First-principles data

At the BEEF-vdW level, LiIn2AsTe2 (No. 119) shows a lowest optical phonon at the zone centre (negative if imaginary) of 46.07 cm⁻¹. At the HSE06 level, Cu2CdGeS2Se2 (No. 42) (-3.6% (001) biaxial strain) shows a lowest optical phonon at the zone centre (negative if imaginary) of 53.75 cm⁻¹. According to r2SCAN+D3(BJ), γ-nitrogen (N) (under an applied pressure of 2 GPa) has a lowest optical phonon at the zone centre (negative if imaginary) of 87.43 cm⁻¹. According to vdW-DF2, sodium hexafluoroplatinate (No. 225) has a lowest optical phonon at the zone centre (negative if imaginary) of -118.6 cm⁻¹. According to HSE06, NbVW2 (No. 123) has a lowest optical phonon at the zone centre (negative if imaginary) of 102.5 cm⁻¹. According to r2SCAN, YZr4O9 (No. 1) (under an applied pressure of 10 GPa) has a lowest optical phonon at the zone centre (negative if imaginary) of 117.1 cm⁻¹. According to MACE-MPA-0+D3(BJ) (machine-learned potential), Ba2AlTaO6 (Fm-3m) has a lowest optical phonon at the zone centre (negative if imaginary) of 137.0 cm⁻¹. At the BEEF-vdW level, ordered AlP0.25As0.75 (No. 156) shows a lowest optical phonon at the zone centre (negative if imaginary) of 61.26 cm⁻¹. At the r2SCAN level, ordered Ga0.5Al0.5P0.25Sb0.75 (No. 156) shows a lowest optical phonon at the zone centre (negative if imaginary) of 41.20 cm⁻¹, a mean lattice thermal conductivity at 300 K of 21.13 W/(m K), a lattice thermal conductivity across the c axis at 300 K of 24.70 W/(m K) and a mean lattice thermal conductivity at 300 K with a single isotope of each element of 21.53 W/(m K). At the SevenNet-0 (machine-learned potential) level, In3TiAl2Sb6 (No. 25) shows a lowest optical phonon at the zone centre (negative if imaginary) of 29.10 cm⁻¹. According to PET-OMAD-S (machine-learned potential), ordered Ga0.75Al0.25P0.5Sb0.5 (No. 160) (under uniaxial strain of +2.4% in the [11-20] direction, other dimensions fixed) has a lowest optical phonon at the zone centre (negative if imaginary) of 39.13 cm⁻¹. At the HSE06 level, Cd3Zn3SeTe5 (No. 156) (uniaxially strained by +3% along [0001]) shows a lowest optical phonon at the zone centre (negative if imaginary) of 22.10 cm⁻¹. According to PBEsol, TaNbWCu (No. 99) has a lowest optical phonon at the zone centre (negative if imaginary) of 117.8 cm⁻¹, a resistivity from phonons at 300 K (in the basal plane) of 28.57 μΩ cm, a resistivity from phonons at 300 K (along c) of 25.80 μΩ cm, an electron-phonon coupling constant λ of 0.643 and an electrons' mean free path at 300 K of 3.954 nm. At the r2SCAN level, PbTi2O5 (No. 59) (under an applied pressure of 3 GPa) shows a lowest optical phonon at the zone centre (negative if imaginary) of 38.52 cm⁻¹, a mean electronic relative permittivity of 5.537 and a long-wavelength refractive index (mean over directions) of 2.353. At the r2SCAN+D3(BJ) level, Hf2PtS6 (No. 164) (uniaxially strained by -2% along [11-20]) shows a lowest optical phonon at the zone centre (negative if imaginary) of 21.43 cm⁻¹. At the SevenNet-0 (machine-learned potential) level, V3Mo5 (No. 123) (-1% (001) biaxial strain) shows a lowest optical phonon at the zone centre (negative if imaginary) of 46.90 cm⁻¹.